When a neutral Ir-on-Cu antisite in Mg2IrCu3 (R-3m) (24-atom cell, from the pure elements) is calculated with DFT-r2SCAN, the defect formation enthalpy ΔHf is 0.07 eV.
We ran AM05 on a neutral nickel antisite on the copper site (NiCu) in TiNi2Cu (P4/mmm, no. 123) (32-atom simulation cell, with respect to the elemental phases) (remark: doubtful: it includes the strain energy of another functional's geometry) and found that its defect formation enthalpy ΔHf is -0.12 eV.
We ran r2SCAN+SOC on a neutral germanium monovacancy (VGe) (4-fold site) in La2Pd4InGe3 (P-4m2, no. 115) (30-atom simulation cell, with respect to the elemental phases) (remark: doubtful: it includes the strain energy of another functional's geometry) and found that its defect formation enthalpy ΔHf is 1.80 eV.
When a neutral titanium antisite on the manganese site (TiMn) in TiMnO4 (P2_1/c, no. 14) (36-atom simulation cell, with respect to the elemental phases) is calculated with DFT-HSE06 (remark: doubtful: it includes the strain energy of another functional's geometry), the defect formation enthalpy ΔHf is -4.77 eV.